[DD-PBE0 on HSE06 geometries] diamond cubic Si, vacancy-vacancy pair (Va_Si–Va_Si), charge -1, spin 1/2, about Cs symmetry, nucleus: Si with 3 Si at 2.36 to 2.40 Å, 3.58 Å from the atom with the most spin, mean of 2 alike (remark: the ground state is unsure; may not be the lowest state of this charge; may be spin-contaminated; not the lowest state that a search found): Voronoi spin population of the atom = 0.199 electrons
[HSE06 hybrid DFT] zincblende SiGe (space group F-43m), vacancy-vacancy pair (Va_Ge–Va_Si), an ordered alloy, charge -1, spin 1/2, about C1 symmetry, nucleus: Si with 3 Ge at 2.40 to 2.51 Å, 5.75 Å from the atom with the most spin (remark: the ground state is unsure; sensitive to the k-mesh): Voronoi spin population of the atom = -0.044 electrons, s-orbital spin population in the atom's PAW sphere = -0.008 electrons, N_p↑ − N_p↓ in the atom's PAW sphere = -0.016 electrons, N_d↑ − N_d↓ in the atom's PAW sphere = 0.001 electrons
[HSE06 on r2SCAN geometries] InN (space group P63mc), threading edge (a-type) dislocation, Burgers vector 1/3⟨11-20⟩, line along [0001], glide plane (1-100), core structure: 4 ring, dipole array with cores 20 Å apart (remark: not checked against measurements; the cell has little or no gap, so it may not be converged): total dislocation energy per unit length, core plus elastic = 1.740 eV/Å
[ωB97X-D3(BJ)] gaseous AlH2(SMe)⁺, doublet, cation of: dihydrido(methanethiolato)aluminium: center-to-ligand Al-H separation = 1.553 Å, Al–S interatomic distance = 2.382 Å, bond angle ∠(H–Al–H) = 143 °, smallest H–Al–S valence angle = 108 °, maximum H-Al-S angle = 109 °
[r2SCAN+rVV10] slab model of the orthorhombic Pca21 HfO2 (110) surface (free-standing, 4 cation layers), uncapped clean surfaces, c-axis polar (remark: not checked against measurements): average bond length of 2-fold coordinated surface O = 1.99 Å, mean Bader charge of 2-coordinate oxygen at the surface = -1.25 e, average bond length of 3-fold coordinated surface O = 2.10 Å, mean Bader charge of 3-coordinate oxygen at the surface = -1.31 e
[transition-state theory on optB88-vdW//r2SCAN+rVV10] amorphous SiO2 with 4.1 OH per nm², reaction O-H* + Ru(tmm)(CO)3 → O-Ru(CO)3(tmm·H)* (Ru(tmm)(CO)3 = tricarbonyl(trimethylenemethane)ruthenium) at a full inhibitor layer of (tert-butyl)(dimethylamino)dimethylsilane (bound by SiMe2(tBu)(NMe2) + H* → SiC6H15* + C2H7N; 2.1 per nm²), less one molecule per cell,, 1.45 nm² cell, gas at 10 Pa (remark: not checked against measurements; from a constrained structure, not a true saddle; one patch of a glass that a learned potential made; the product can fall back, so it assumes a further step that takes 1 s; the slab has a lower form; with estimated vibrations): log10 of the net turnover frequency in s⁻¹ at 150 °C, neglecting competing reactions = -7.4, log10 of the net turnover frequency in s⁻¹ at 250 °C, neglecting competing reactions = -8.8, log10 of the net turnover frequency in s⁻¹ at 350 °C, neglecting competing reactions = -9.7
[ωB97M-V//ωB97X-D3(BJ)] the gas-phase dissociation MoCl(CO)3⁺ → Mo(CO)3 + Cl⁺ (remark: not checked against measurements): dissociation energy D_0 = 8.62 eV
[HSE06 on r2SCAN geometries] a-InGaZnO4 (cooling rate 270 K/ps), Ga atom (bonded to 5 O; 3.55 Å from the defect) at interstitial H (charge +1; as a hydroxyl; nearest metals Zn at 2.4 Å, Zn at 2.5 Å, Zn at 2.6 Å, Ga at 2.6 Å and In at 2.6 Å) (remark: such values missed their lab check; a learned potential made the glass): ⁷¹Ga quadrupole coupling constant (C_Q) = -13.0 MHz